DFT results

formula; symmetry; system; functional; remark; result; lab value
Ir2Ag3; R-3m; -; SevenNet-l3i5 (machine-learned potential); -; mean atomic volume 16.5 Å³ per atom; -
Hf3Zr3FeBi2; P-62m; -; AM05; -; DOS within ~0.2 eV of E_F 0.963 states/eV per atom; -
SiO2; P6322; -; HSE06; -; average electron effective mass 0.58 m_0; SiO2 (amorphous): electron mass 0.5 m_e (film, tunnelling effective mass, thermally grown thin oxide, Fowler-Nordheim tunnelling)
Ru3CuAl4; Pmmm; -; PET-OMat-S (machine-learned potential); -; bulk modulus B 174 GPa; -
CaPd4In2Sn; R-3m; -; HSE06; -; mean atomic volume 18.5 Å³ per atom; -
Co3Ni3Ge2Si4; Pm; +1.12% shear strain between [100] and [010]; r2SCAN; -; "DOS within ~0.4 eV of E_F 0.498 states/eV per atom; total energy per atom referenced to zero strain 0.553 meV per atom; τ_shear 1.353 GPa"; -
FeBi2O6; Pnnm; at 5 GPa; HSE06; -; magnetic moment 0.21 μ_B/atom; -
PbCdSn2S4; P2/m; -; PBEsol; -; lowest ω_opt(Γ) (< 0 if imaginary) 33.89 cm-1; -
CsBrF2; P63/mmc; -; WC; -; mean atomic volume 31.4 Å³ per atom; -
YMnC2; Cmcm; spins parallel; PBEsol; -; "a-axis lattice constant 4.235 Å; b-axis lattice constant 9.213 Å; unit-cell parameter c 4.802 Å; density 5.950 g cm⁻³; mean distance to the closest neighbouring atom 1.842 Å"; -
ordered Cd0.5Hg0.5Se0.25Te0.75; P3m1; -; PBEsol; -; ΔE_f -0.27 eV atom⁻¹; -
LaFe7O12; Im-3; -; PBEsol; doubtful; maximum site-projected spin moment 2.604 μ_B; -
SrCuF4; I41/a; -; optB88-vdW; doubtful: it includes the strain energy of another functional's geometry; ΔE_f -2.96 eV atom⁻¹; -
KBaAs; P-62m; -; PET-OMat-S (machine-learned potential); -; "elastic tensor component C44 13.92 GPa; Hill-averaged Poisson ratio 0.281; speed of sound (longitudinal, polycrystalline) 3.235 km/s; isotropic aggregate V_S 1.786 km/s; Debye temperature Θ_D from the average sound velocity 179.6 K"; -
BeHg4Se5; I-4; +0.8% biaxial strain in the (100) plane; r2SCAN; -; "total energy per atom referenced to zero strain 0.615 meV per atom; direction-averaged in-plane stress σ_ip (positive for tension) 0.478 GPa"; -
AgInGa5; P4/mmm; +2.4% biaxial strain in the (110) plane; HSE06; -; mean atomic volume 20.8 Å³ per atom; -
Ti5Te4; I4/m; -; HSE06; -; computed bandgap energy 0.00 eV; -
Ga7N2P5; I-4m2; +2.25% uniaxial strain along [001], other dimensions held; HSE06; -; computed minimum direct band gap 1.091 eV; -
ordered Hf0.25Zr0.75Se1.5Te0.5; P3m1; at 4.5 GPa; TPSS; -; DOS within ~0.4 eV of E_F 0.237 states/eV per atom; -
Mg8Te3Se5; Cm; -; HSE06; -; average electron effective mass 0.22 m_0; -
B2 GeTe; -; -; r2SCAN; -; "DOS within ~0.2 eV of E_F 0.607 states/eV per atom; average Fermi velocity 9.725 10⁵ m/s"; -
Rb3TaTe4; I-43m; -; PBEsol; -; mean atomic volume 41.4 Å³ per atom; -
Ta12RhAuSb2; Pmm2; +1.6% biaxial strain in the (001) plane; LDA; -; DOS within ~0.4 eV of E_F 0.870 states/eV per atom; -
Zn3GeO; Pm-3m; -; r2SCAN; -; "density 6.576 g cm⁻³; mean distance to the closest neighbouring atom 2.252 Å; a-axis lattice constant 4.158 Å; ⟨d_NN⟩ (Zn site, 2-fold coordination) 2.079 Å"; -
ordered CdS0.75Se0.25; Pm; +1.5% shear strain between [100] and [001]; CHGNet 0.3.0+D3(BJ) (machine-learned potential); -; "total energy per atom referenced to zero strain 0.093 meV per atom; τ_shear 0.089 GPa"; -
MoRh6Sn; P4/mmm; -; PBEsol; -; ΔE_f -0.31 eV atom⁻¹; -
In3P2Sb; I4/mmm; -; HSE06; -; computed bandgap energy 0.00 eV; -
SrCo2GeP; Cm; -; PBEsol; -; magnetic moment 0.12 μ_B/atom; -
CO2; P42/mnm; started as P42/mnm; HSE06; doubtful: it includes the strain energy of another functional's geometry; ΔE_f -1.33 eV atom⁻¹; -
Cd2ZnSSe2; Cmc21; -; vdW-DF-cx; -; average electron effective mass 0.10 m_0; -
PbAu2SiS4; I222; -; r2SCAN; -; mean atomic volume 24.1 Å³ per atom; -
NiCo2Ge2; P4/mbm; -; GAM; -; mean atomic volume 12.0 Å³ per atom; -